First-principles data

We ran r²SCAN on TlSeS (space group P21/c) and found that its hole effective mass (harmonic mean over directions) is 0.468 m0. When BaB₂C₂ (space group I4/mcm) is calculated with PBEsol+D3(BJ), the calculated bandgap is 0.00 eV.